First-principles data

r2SCAN, with independent particles gives platinum (space group Fm$\bar{3}$m) a film's extinction coefficient k at 193 nm of 1.14, a film's refractive index n at 193 nm of 1.39 and a thickness for an optical density of 3 at 193 nm of 96 nm.
r2SCAN, with independent particles gives Ti2WGa (space group Fm-3m) a film's extinction coefficient k at 193 nm of 2.20, a film's refractive index n at 193 nm of 1.38 and a thickness for an optical density of 3 at 193 nm of 50 nm.
r2SCAN+U with the gap of HSE06, with independent particles predicts that vanadium dioxide(M) has a film's extinction coefficient k at 193 nm of 1.50 and a film's refractive index n at 193 nm of 1.91.
r2SCAN with the gap of HSE06, with independent particles predicts that Ca$_3$O$_7$Zr$_2$ (space group Cmcm) has a film's extinction coefficient k at 193 nm of 0.45 and a film's refractive index n at 193 nm of 2.76.
r2SCAN+rVV10 with the gap of HSE06, with independent particles gives Sc2GeO5 (space group C2/c) a film's extinction coefficient k at 193 nm of 0.04 and a film's refractive index n at 193 nm of 2.42.
r2SCAN, with independent particles gives Ni$_4$Sc$_3$Si$_4$ (space group Immm) a film's extinction coefficient k at 193 nm of 2.03, a film's refractive index n at 193 nm of 1.94 and a thickness for an optical density of 3 at 193 nm of 52 nm.
r2SCAN+rVV10, with independent particles gives Bi$_2$CdSr (space group I4/mmm) a film's extinction coefficient k at 193 nm of 1.84, a film's refractive index n at 193 nm of 0.82 and a thickness for an optical density of 3 at 193 nm of 62 nm.
r2SCAN, with independent particles predicts that double perovskite Ba$_2$MnO$_6$Re has a film's extinction coefficient k at 193 nm of 0.54 and a film's refractive index n at 193 nm of 2.01.